Calculated properties

With DFT (PBEsol), we obtain for Mg2Zn3O5 [I-4m2] (-3% biaxial strain in the (001) plane) a ΔE vs. the undeformed cell of 7.525 meV per atom and an average in-plane stress (σ_xx + σ_yy)/2 (tensile > 0) of -3.423 GPa.
Calculations on orthorhombic ordered Sc0.25Ga0.5Al0.25N [Cmmm, orthorhombic] (+1% isotropic strain within the (010) plane) with PET-MAD-S 1.6 (machine-learned potential) yield a ΔE vs. the undeformed cell of 2.403 meV per atom and an average in-plane stress (σ_xx + σ_yy)/2 (tensile > 0) of 3.937 GPa.
With r2SCAN+D3(BJ), we obtain for K2Li3I5 [C2/m] (+5.4% shear strain between [001] and [010]) a ΔE vs. the undeformed cell of 2.601 meV per atom and a τ_shear of 0.458 GPa.
Calculations on cinnabar (mercury(II) sulfide) [P3221, trigonal] (+1.6% biaxial (11-20) strain at constant perpendicular cell length) with r2SCAN+D4+SOC yield a ΔE vs. the undeformed cell of 1.976 meV per atom and an average in-plane stress (σ_xx + σ_yy)/2 (tensile > 0) of 0.770 GPa.
With r2SCAN meta-GGA, we obtain for monoclinic strontium gallium oxide SrGa4O7 [C2/c, monoclinic] (uniaxially strained by +0.8% along [001]) a ΔE vs. the undeformed cell of 0.408 meV per atom and a σ_uniaxial (tensile > 0) of 1.153 GPa.
With EAM (force field), we obtain for Cu2Co2PtNi [P4/mmm] (-1% biaxial strain in the (001) plane) a ΔE vs. the undeformed cell of 1.015 meV per atom and an average in-plane stress (σ_xx + σ_yy)/2 (tensile > 0) of -1.389 GPa.
With CHGNet 0.3.0 (machine-learned potential), we obtain for orthorhombic La2Sc3P4As [Imm2, orthorhombic] (+2.4% biaxial (010) strain at constant perpendicular cell length) a ΔE vs. the undeformed cell of 12.41 meV per atom and an average in-plane stress (σ_xx + σ_yy)/2 (tensile > 0) of 3.293 GPa.
With rSCAN, we obtain for Al2Se2Te [I41md] (-3% uniaxial strain along [100]) a ΔE vs. the undeformed cell of 5.265 meV per atom and a σ_uniaxial (tensile > 0) of -1.860 GPa.